Simulation summary

formula & system & method & remark & result \\
\hline
a shorted capacitor of wurtzite Al0.67Sc0.33N (0001) between Ti-ended TiN(111) electrodes & 16 cation planes thick, ordered alloy with zigzag chains of the rarer cation, rock-salt TiN strained to fit the film, abrupt single-domain model & RPBE on r2SCAN+rVV10 geometries & the same calculation in r2SCAN+rVV10 missed its lab check; the electrode is strained by up to 5.6%; includes any change in the interface's bonding & change in the interfacial barrier E$_{C}$ − E$_{F}$ on ferroelectric switching (P away from minus toward the electrode) -1.02 eV \\
a shorted capacitor of polar (Pca21) ZrO2 (001) between SrO-ended SrVO3(001) electrodes & 8 cation planes thick, cubic perovskite SrVO3 strained to fit the film, abrupt single-domain model, polarization counted from cubic fluorite & LDA on r2SCAN+rVV10 geometries & the same calculation in r2SCAN+rVV10 missed its lab check; the electrode is strained by up to 6.3%; sensitive to spin; includes any change in the interface's bonding & change in the interfacial barrier E$_{C}$ − E$_{F}$ on ferroelectric switching (P away from minus toward the electrode) -0.22 eV \\
short-circuited Al(111)/Hf$_{0.5}$Zr$_{0.5}$O$_{2}$(111)/Al(111) capacitor with the film in the ferroelectric Pca2_1 phase & 6 cation planes in the ordered alloy film, lattice mismatch taken up by straining the fcc aluminum, sharp-interface monodomain model, polarization relative to the cubic fluorite parent & r2SCAN+rVV10 & this method missed its lab check; includes any change in the interface's bonding & change in the interfacial barrier E$_{C}$ − E$_{F}$ on ferroelectric switching (P away from minus toward the electrode) -0.07 eV; thick-film-scaled change in the interfacial barrier E$_{C}$ − E$_{F}$ on ferroelectric switching (P away from minus toward the electrode) -0.07 eV; λ$_{eff}$ -0.010 Å \\
a shorted capacitor of wurtzite Al0.75Sc0.25N (0001) between Mo(110) electrodes & 8 cation planes thick, ordered alloy with zigzag chains of the rarer cation, bcc Mo strained to fit the film, abrupt single-domain model & PBEsol with a finer k-mesh on r2SCAN+rVV10 geometries & the same calculation in r2SCAN+rVV10 missed its lab check; the electrode is strained by up to 6.3%; includes any change in the interface's bonding & change in the interfacial barrier E$_{C}$ − E$_{F}$ on ferroelectric switching (P away from minus toward the electrode) -0.72 eV \\
a shorted capacitor of polar (Pca21) HfO2 (001) between RuAl(110) electrodes & 8 cation planes thick, CsCl-type RuAl strained to fit the film, abrupt single-domain model, polarization counted from cubic fluorite & RPBE on r2SCAN+rVV10 geometries & the same calculation in r2SCAN+rVV10 missed its lab check; includes any change in the interface's bonding & change in the interfacial barrier E$_{C}$ − E$_{F}$ on ferroelectric switching (P away from minus toward the electrode) -0.43 eV \\
a shorted capacitor of tetragonal (P4mm) PbTiO3 (001) between Pt(001) electrodes & 21 cation planes thick, ending in TiO2, fcc Pt strained to fit the film, abrupt single-domain model & TASK on r2SCAN+rVV10 geometries & the same calculation in r2SCAN+rVV10 missed its lab check; includes any change in the interface's bonding & change in the interfacial barrier E$_{C}$ − E$_{F}$ on ferroelectric switching (P away from minus toward the electrode) 0.54 eV \\
Ir(111)/wz-Al$_{0.67}$Sc$_{0.33}$N(0001)/Ir(111) heterostructure under short-circuit conditions & 8 cation layers thick, ordered alloy with minority cations in zigzag chains, fcc Ir strained to match the film, abrupt interfaces, single domain & PBEsol on r2SCAN+rVV10 geometries & the same calculation in r2SCAN+rVV10 missed its lab check; includes any change in the interface's bonding & change in the interfacial barrier E$_{C}$ − E$_{F}$ on ferroelectric switching (P away from minus toward the electrode) -0.42 eV \\
Pt(111)/wz-Al$_{0.67}$Sc$_{0.33}$N(0001)/Pt(111) heterostructure under short-circuit conditions & 8 cation planes thick, ordered alloy with zigzag chains of the rarer cation, fcc Pt strained to fit the film, abrupt single-domain model, with Si in place of all the outermost cations at its top interface, at the top electrode & TASK on r2SCAN+rVV10 geometries & the same calculation in r2SCAN+rVV10 missed its lab check; an electrode reconstructed; includes any change in the interface's bonding & change in the interfacial barrier E$_{C}$ − E$_{F}$ on ferroelectric switching (P away from minus toward the electrode) -0.70 eV \\
a shorted capacitor of wurtzite Al0.67Sc0.33N (0001) between Nb-ended NbN(111) electrodes & 8 cation planes thick, ordered alloy with zigzag chains of the rarer cation, rock-salt NbN strained to fit the film, abrupt single-domain model & TASK on r2SCAN+rVV10 geometries & the same calculation in r2SCAN+rVV10 missed its lab check; the electrode is strained by up to 5.0%; includes any change in the interface's bonding & change in the interfacial barrier E$_{C}$ − E$_{F}$ on ferroelectric switching (P away from minus toward the electrode) 0.65 eV \\
shorted FeCAP made of (001)-oriented Pca21 ZrO$_{2}$ and Zr(0001) electrodes & thickness 8 cation layers, hcp-Zr strained to the film's in-plane lattice, single domain, abrupt interfaces, cubic fluorite as the polarization reference & r2SCAN+rVV10 & this method missed its lab check; the electrode is strained by up to 6.2%; an electrode reconstructed; includes any change in the interface's bonding & change in the interfacial barrier E$_{C}$ − E$_{F}$ on ferroelectric switching (P away from minus toward the electrode) -0.18 eV; thick-film-scaled change in the interfacial barrier E$_{C}$ − E$_{F}$ on ferroelectric switching (P away from minus toward the electrode) -0.18 eV; λ$_{eff}$ -0.014 Å \\
a shorted capacitor of polar (Pca21) Hf0.5Zr0.5O2 (111) between Ru(0001) electrodes & 6 cation planes thick, ordered alloy, hcp Ru strained to fit the film, abrupt single-domain model, polarization counted from cubic fluorite, with 1 O removed for each outermost cation at its top interface, at the bottom electrode & r2SCAN+rVV10 & this method missed its lab check; includes any change in the interface's bonding & change in the interfacial barrier E$_{C}$ − E$_{F}$ on ferroelectric switching (P away from minus toward the electrode) -0.26 eV; thick-film-scaled change in the interfacial barrier E$_{C}$ − E$_{F}$ on ferroelectric switching (P away from minus toward the electrode) -0.25 eV; λ$_{eff}$ -0.035 Å \\
a shorted capacitor of wurtzite Al0.67Sc0.33N (0001) between Hf-ended HfN(111) electrodes & 8 cation planes thick, ordered alloy with zigzag chains of the rarer cation, rock-salt HfN strained to fit the film, abrupt single-domain model & LDA on r2SCAN+rVV10 geometries & the same calculation in r2SCAN+rVV10 missed its lab check; a band edge is near the Fermi level in r2SCAN+rVV10, so carriers may spill into the film; includes any change in the interface's bonding & change in the interfacial barrier E$_{C}$ − E$_{F}$ on ferroelectric switching (P away from minus toward the electrode) 0.40 eV \\
shorted FeCAP made of (001)-oriented Pca21 Hf$_{0.5}$Zr$_{0.5}$O$_{2}$ and Pd(111) electrodes & 8 cation planes in the ordered alloy film, lattice mismatch taken up by straining the fcc palladium, sharp-interface monodomain model, polarization relative to the cubic fluorite parent & TASK on r2SCAN+rVV10 geometries & the same calculation in r2SCAN+rVV10 missed its lab check; the electrode is strained by up to 5.4%; includes any change in the interface's bonding & change in the interfacial barrier E$_{C}$ − E$_{F}$ on ferroelectric switching (P away from minus toward the electrode) -0.37 eV \\
a shorted capacitor of tetragonal (P4mm) PbTiO3 (001) between RuO2-ended SrRuO3(001) electrodes & 9 cation planes thick, ending in PbO, cubic perovskite SrRuO3 strained to fit the film, abrupt single-domain model & PBEsol on r2SCAN+rVV10 geometries & the same calculation in r2SCAN+rVV10 missed its lab check; the film is so thin that its interfaces distort its middle; a band edge may be pinned at the Fermi level; includes any change in the interface's bonding & change in the interfacial barrier E$_{C}$ − E$_{F}$ on ferroelectric switching (P away from minus toward the electrode) 0.55 eV \\
shorted FeCAP made of (001)-oriented Pca21 Hf$_{0.5}$Zr$_{0.5}$O$_{2}$ and W(110) electrodes & thickness 8 cation layers, ordered alloy, in-plane biaxial strain -1%, bcc-W strained to the film's lattice, single domain, abrupt interfaces, cubic fluorite as the polarization reference & r2SCAN+rVV10 & this method missed its lab check; includes any change in the interface's bonding & change in the interfacial barrier E$_{C}$ − E$_{F}$ on ferroelectric switching (P away from minus toward the electrode) -0.22 eV; thick-film-scaled change in the interfacial barrier E$_{C}$ − E$_{F}$ on ferroelectric switching (P away from minus toward the electrode) -0.21 eV; λ$_{eff}$ -0.016 Å \\
short-circuited SrRuO$_{3}$/BaTiO$_{3}$/SrRuO$_{3}$ (001) capacitor with a tetragonal P4mm film and SrO-terminated electrodes & t$_{FE}$ = 17 cation layers, TiO$_{2}$-terminated, film strain ε$_{xx}$ = ε$_{yy}$ = -2%, cubic perovskite SrRuO$_{3}$ strained to the FE lattice, sharp interfaces, single domain & TASK on r2SCAN+rVV10 geometries & the same calculation in r2SCAN+rVV10 missed its lab check; sensitive to spin; a band edge is near the Fermi level in r2SCAN+rVV10, so carriers may spill into the film; includes any change in the interface's bonding & change in the interfacial barrier E$_{C}$ − E$_{F}$ on ferroelectric switching (P away from minus toward the electrode) 1.37 eV \\
w-AlN(0001) parallel-plate capacitor (WSi$_{2}$(110) plates, shorted, V = 0) & 8 cation planes thick, tetragonal WSi2 strained to fit the film, abrupt single-domain model & TASK on r2SCAN+rVV10 geometries & the same calculation in r2SCAN+rVV10 missed its lab check; an electrode reconstructed; includes any change in the interface's bonding & change in the interfacial barrier E$_{C}$ − E$_{F}$ on ferroelectric switching (P away from minus toward the electrode) -0.34 eV \\
a shorted capacitor of wurtzite ZnO (0001) between N-ended NbN(111) electrodes & 8 cation planes thick, rock-salt NbN strained to fit the film, abrupt single-domain model & PBEsol on r2SCAN+rVV10 geometries & the same calculation in r2SCAN+rVV10 missed its lab check; an electrode reconstructed; sensitive to the k-mesh; carriers spilled into the film in r2SCAN+rVV10, so barriers and fields reflect a pinned band edge, not the interface; includes any change in the interface's bonding & change in the interfacial barrier E$_{C}$ − E$_{F}$ on ferroelectric switching (P away from minus toward the electrode) -0.51 eV \\
Ag(110)/wz-AlN(0001)/Ag(110) heterostructure under short-circuit conditions & t$_{FE}$ = 8 cation layers, Ag (FCC) strained to match the FE, single domain, abrupt metal/FE interfaces & TASK on r2SCAN+rVV10 geometries & the same calculation in r2SCAN+rVV10 missed its lab check; the electrode is strained by up to 7.0%; an electrode reconstructed; includes any change in the interface's bonding & change in the interfacial barrier E$_{C}$ − E$_{F}$ on ferroelectric switching (P away from minus toward the electrode) 1.61 eV \\
a shorted capacitor of tetragonal (P4mm) PbTiO3 (001) between Ni-ended NiAl(001) electrodes & 17 cation planes thick, ending in TiO2, CsCl-type NiAl strained to fit the film, abrupt single-domain model & spin-polarized r2SCAN+rVV10 on geometries relaxed without spin & the same calculation in r2SCAN+rVV10 missed its lab check; carriers spilled into the film in r2SCAN+rVV10, so barriers and fields reflect a pinned band edge, not the interface; includes any change in the interface's bonding & change in the interfacial barrier E$_{C}$ − E$_{F}$ on ferroelectric switching (P away from minus toward the electrode) 1.13 eV \\
shorted KNbO$_{3}$-based FeCAP (P4mm phase, (001) orientation) with Pd(001) electrodes & 17 cation planes thick, ending in NbO2, fcc Pd strained to fit the film, abrupt single-domain model & LDA on r2SCAN+rVV10 geometries & the same calculation in r2SCAN+rVV10 missed its lab check; sensitive to the k-mesh; carriers spilled into the film in r2SCAN+rVV10, so barriers and fields reflect a pinned band edge, not the interface; includes any change in the interface's bonding & change in the interfacial barrier E$_{C}$ − E$_{F}$ on ferroelectric switching (P away from minus toward the electrode) 0.33 eV \\
shorted FeCAP made of (001)-oriented Pca21 Hf$_{0.5}$Zr$_{0.5}$O$_{2}$ and Mo(110) electrodes & 8 cation planes thick, ordered alloy, bcc Mo strained to fit the film, abrupt single-domain model, polarization counted from cubic fluorite, with Al in place of all the outermost cations and 1/2 O removed for each outermost cation at its top interface, at the top electrode & PBEsol on r2SCAN+rVV10 geometries & the same calculation in r2SCAN+rVV10 missed its lab check; includes any change in the interface's bonding & change in the interfacial barrier E$_{C}$ − E$_{F}$ on ferroelectric switching (P away from minus toward the electrode) 1.63 eV \\
a shorted capacitor of polar (Pca21) Hf0.5Zr0.5O2 (001) between Ti-ended TiB2(0001) electrodes & 8 cation planes thick, ordered alloy, AlB2-type TiB2 strained to fit the film, abrupt single-domain model, polarization counted from cubic fluorite & TASK on r2SCAN+rVV10 geometries & the same calculation in r2SCAN+rVV10 missed its lab check; a band edge is near the Fermi level in r2SCAN+rVV10, so carriers may spill into the film; includes any change in the interface's bonding & change in the interfacial barrier E$_{C}$ − E$_{F}$ on ferroelectric switching (P away from minus toward the electrode) 0.89 eV \\
a shorted capacitor of wurtzite Zn0.67Mg0.33O (0001) between N-ended TaN(111) electrodes & 8 cation planes thick, ordered alloy with zigzag chains of the rarer cation, rock-salt TaN strained to fit the film, abrupt single-domain model & LDA on r2SCAN+rVV10 geometries & the same calculation in r2SCAN+rVV10 missed its lab check; an electrode reconstructed; sensitive to the k-mesh; carriers spilled into the film in r2SCAN+rVV10, so barriers and fields reflect a pinned band edge, not the interface; includes any change in the interface's bonding & change in the interfacial barrier E$_{C}$ − E$_{F}$ on ferroelectric switching (P away from minus toward the electrode) -0.47 eV \\
MoN/o-ZrO$_{2}$/MoN stack in short circuit ((111)-oriented Pca2_1 film, N-terminated (0001) electrodes) & 6 cation monolayers, single-domain state, abrupt contacts to NiAs-type MoN strained onto the film, P defined relative to centrosymmetric cubic fluorite & LDA on r2SCAN+rVV10 geometries & the same calculation in r2SCAN+rVV10 missed its lab check; an electrode reconstructed; includes any change in the interface's bonding & change in the interfacial barrier E$_{C}$ − E$_{F}$ on ferroelectric switching (P away from minus toward the electrode) 0.24 eV \\
TiN/o-Hf$_{0.5}$Zr$_{0.5}$O$_{2}$/TiN stack in short circuit ((001)-oriented Pca2_1 film, Ti-terminated (111) electrodes) & 8 cation planes thick, ordered alloy, rock-salt TiN strained to fit the film, abrupt single-domain model, polarization counted from cubic fluorite, with 1/2 O removed for each outermost cation at its top interface, at the top electrode & PBEsol with a finer k-mesh on r2SCAN+rVV10 geometries & the same calculation in r2SCAN+rVV10 missed its lab check; includes any change in the interface's bonding & change in the interfacial barrier E$_{C}$ − E$_{F}$ on ferroelectric switching (P away from minus toward the electrode) 0.34 eV \\
shorted HfO$_{2}$-based FeCAP (Pca21 phase, (111) orientation) with VN(111) electrodes terminated by nitrogen & NaCl-type VN strained onto a film of 6 cation planes, sharp-interface monodomain model, polarization relative to the cubic CaF₂-type structure & r2SCAN+rVV10 & this method missed its lab check; the electrode is strained by up to 7.3%; an electrode reconstructed; sensitive to the k-mesh; sensitive to spin; includes any change in the interface's bonding & change in the interfacial barrier E$_{C}$ − E$_{F}$ on ferroelectric switching (P away from minus toward the electrode) -0.20 eV; thick-film-scaled change in the interfacial barrier E$_{C}$ − E$_{F}$ on ferroelectric switching (P away from minus toward the electrode) -0.19 eV; λ$_{eff}$ -0.026 Å \\
shorted FeCAP made of (001)-oriented Pca21 HfO$_{2}$ and W(110) electrodes & 8 cation layers thick, bcc W strained to match the film, single domain with abrupt interfaces, polarization relative to cubic fluorite & PBEsol with a finer k-mesh on r2SCAN+rVV10 geometries & the same calculation in r2SCAN+rVV10 missed its lab check; includes any change in the interface's bonding & change in the interfacial barrier E$_{C}$ − E$_{F}$ on ferroelectric switching (P away from minus toward the electrode) -0.26 eV \\
zero-bias junction of w-Al$_{0.67}$Sc$_{0.33}$N(0001) with Ta-terminated TaC(111) on both sides & monodomain ordered-alloy ferroelectric (zigzag minority-cation chains) 8 cation layers thick, B1 TaC constrained to its in-plane lattice, abrupt interfaces & spin-polarized r2SCAN+rVV10 on geometries relaxed without spin & the same calculation in r2SCAN+rVV10 missed its lab check; carriers spilled into the film in r2SCAN+rVV10, so barriers and fields reflect a pinned band edge, not the interface; includes any change in the interface's bonding & change in the interfacial barrier E$_{C}$ − E$_{F}$ on ferroelectric switching (P away from minus toward the electrode) 1.24 eV \\
TiN(001)/P4mm-PbTiO$_{3}$(001)/TiN(001) capacitor under short-circuit boundary conditions & 16 cation planes thick, ending in TiO2 below and PbO above, rock-salt TiN strained to fit the film, abrupt single-domain model, at the top electrode & TASK on r2SCAN+rVV10 geometries & the same calculation in r2SCAN+rVV10 missed its lab check; the electrode is strained by up to 8.1%; sensitive to the k-mesh; carriers spilled into the film in r2SCAN+rVV10, so barriers and fields reflect a pinned band edge, not the interface; includes any change in the interface's bonding & change in the interfacial barrier E$_{C}$ − E$_{F}$ on ferroelectric switching (P away from minus toward the electrode) 0.08 eV \\
shorted PbTiO$_{3}$-based FeCAP (P4mm phase, (001) orientation) with Pd(001) electrodes & 16 cation planes thick, ending in TiO2 below and PbO above, fcc Pd strained to fit the film, abrupt single-domain model, at the bottom electrode & spin-polarized r2SCAN+rVV10 on geometries relaxed without spin & the same calculation in r2SCAN+rVV10 missed its lab check; carriers spilled into the film in r2SCAN+rVV10, so barriers and fields reflect a pinned band edge, not the interface; includes any change in the interface's bonding & change in the interfacial barrier E$_{C}$ − E$_{F}$ on ferroelectric switching (P away from minus toward the electrode) 1.25 eV \\
wurtzite-structured GaN(0001) thin film with nitrogen-terminated WN(0001) top and bottom electrodes shorted together & single-domain film of 8 cation layers, abrupt interfaces, NiAs-type WN coherently strained to the film & r2SCAN+rVV10 & this method missed its lab check; an electrode reconstructed; includes any change in the interface's bonding & change in the interfacial barrier E$_{C}$ − E$_{F}$ on ferroelectric switching (P away from minus toward the electrode) -0.08 eV; thick-film-scaled change in the interfacial barrier E$_{C}$ − E$_{F}$ on ferroelectric switching (P away from minus toward the electrode) -0.08 eV; λ$_{eff}$ -0.003 Å \\